We ran r2SCAN+rVV10 on C₁₀H₁₀N₂O₆ [P2₁/c] and found that its E above hull is 226 meV atom⁻¹, its atomization energy per atom is 5.00 eV per atom and its theoretical density is 1.72 g/cm3.
When Co₂Mn [Cmmm] is calculated with DFT-r2SCAN, the λ_dip (reflectance) is 510 nm and the reflectivity at the dip wavelength is 49 %.
When NaUO2(AsO4) [P-1] is calculated with DFT-r2SCAN, the volume is 16.0 Å^3/atom.
When MnPd2Pt5 [I4/mmm] is calculated with DFT-r2SCAN, the worst-axis resistivity scaling figure of merit ρ_0 × λ is 12.2 ×10⁻¹⁶ Ω m² and the transport spin polarization is 15 %.
We ran DFT-r2SCAN on CTiV [I4̄2d] and found that its average QTAIM atomic volume of Ti is 10.9 Å3, its average QTAIM atomic volume of V is 11.9 Å3 and its average QTAIM atomic volume of C is 13.1 Å3.
When La₂OS₂ [Ibam] is calculated with DFT-r2SCAN, the volume is 22.6 Å^3/atom.
We ran DFT-r2SCAN on PtRhScSn [I4̄m2] and found that its incompressibility is 168 GPa.
When Rh₃Ti₅ [Im3̄m] is calculated with DFT-r2SCAN, the Ti 3d PDOS at E_F (states/eV/Ti atom) is 1.28 and the Rh 4d PDOS at E_F (states/eV/Rh atom) is 0.61.
When As₂GeSr [I4̄2d] is calculated with r2SCAN+rVV10, the mean energy of the filled arsenic 4p states measured from the valence band edge is -2.97 eV.
We ran DFT-r2SCAN on AlMoV₂ [P4/mmm] and found that its V_zz(V) is -3.19 ×10²¹ V/m², its asymmetry parameter η of the V EFG tensor is 0.42, its absolute value of the nuclear quadrupole coupling constant of vanadium is 4.01 MHz, its highest zero-field quadrupole resonance frequency of the V nuclei is 0.844 MHz, its V_zz(Mo) is -3.34 ×10²¹ V/m² and its asymmetry parameter η of the Mo EFG tensor is 0.00.
We ran DFT-r2SCAN on HfO₇Si₂Tl₂ [P2₁/m] and found that its V_zz(Hf) is 7.83 ×10²¹ V/m², its asymmetry parameter η of the Hf EFG tensor is 0.00, its absolute value of the nuclear quadrupole coupling constant of hafnium is 638 MHz and its highest zero-field quadrupole resonance frequency of the Hf nuclei is 137 MHz.
We ran r2SCAN+U on Co₃F₁₁Li₄O [P1] and found that its T_Curie is 57 K, its T_MF is 315 K, its Curie–Weiss θ is -397 K and its bandwidth of spin-wave excitations is 60 meV.
We ran r2SCAN+rVV10 on K₂NiSe₄Ti [C2/c] and found that its calculated minimum vertical gap between the valence and conduction bands is 0.90 eV.
We ran DFT-r2SCAN on IrRh₂Zn₉ [P1̄] and found that its Bader partial charge averaged over Rh sites is -0.66 e, its Bader partial charge averaged over Ir sites is -1.13 e and its Bader partial charge averaged over Zn sites is 0.27 e.
We ran r2SCAN+rVV10 on iodine pentachloride (ICl₅) [Pm] and found that its volume is 31.5 Å^3/atom.
We ran r2SCAN+rVV10 on Ba₂BiCdP [P2₁/m] and found that its calculated minimum vertical gap between the valence and conduction bands is 0.69 eV and its calculated E_g (with SOC) is 0.46 eV.